Computed values

second intermediate in the aqueous cleavage of the Si-O bond of Si(OH)2F-OSiH3 (a cluster model of SiO2) by water (helped by H3PO4), 3 further explicit waters, etchant at 1 mol/L, associative path; at this point: adduct | B3LYP-D4/C-PCM | Si-O bond distance (bond to the leaving group): 1.758 angstrom
second transition state in the aqueous cleavage of the Si-O bond of Si(OH)2-O in the ring Si(OH)2O(Si(OH)2O)2 (a cluster model of strained SiO2) by H3PO4, 3 further explicit waters, etchant at 1 mol/L, associative path; at this point: Si-O breaks and 3 H transfers | B3LYP-D4/C-PCM | Si-O bond distance (bond to the leaving group): 2.063 angstrom | magnitude of the unstable-mode frequency: 782 cm⁻¹
the reactant complex of the gas-phase reaction Si(CH3)3(OCH3) + Si(OOH)(OSiH3)3 → Si(CH3)3(OOSi(OSiH3)3) + CH3OH, singlet; second reactant: a molecular model of a hydroperoxide; surface modeled: silica | ωB97X-D3(BJ) | d(Si–O) for the bond broken by the reaction: 1.69 angstrom | MBO(Si–O) for the bond broken during the reaction: 0.94 | d(H–O) for the bond broken by the reaction: 0.99 angstrom | MBO(H–O) for the bond broken during the reaction: 0.92 | separation of the silicon and oxygen atoms between which the reaction forms a bond: 3.94 angstrom | Mayer bond order of the Si–O bond formed in the reaction: 0.00
the second transition state in the aqueous cleavage of the Si-O bond of Si(OSiH3)3-OSiH3 (a cluster model of SiO2) by HF, 3 further explicit waters, etchant at 1 mol/L, associative path; at this point: H transfer | B3LYP-D4/C-PCM | Si-O bond distance (bond to the leaving group): 1.851 angstrom | magnitude of the unstable-mode frequency: 469 cm⁻¹